DFT results

## Ga3P2As [P3m1]
MACE-MPA-0 (machine-learned potential) results
isotropic shear modulus μ (Hill approximation): 41.28 GPa
Young's modulus E in the Hill approximation: 105.2 GPa
elastic modulus C11: 138.3 GPa
elastic modulus C12: 50.36 GPa
elastic modulus C13: 43.47 GPa
elastic modulus C33: 146.2 GPa

## Nb3MoN4 [Pm-3m]
PBE results
isotropic shear modulus μ (Hill approximation): 109.5 GPa
Young's modulus E in the Hill approximation: 294.4 GPa
elastic modulus C11: 636.4 GPa
elastic modulus C12: 152.8 GPa
elastic modulus C44: 60.31 GPa
Voigt-Reuss-Hill Poisson ratio ν_VRH: 0.344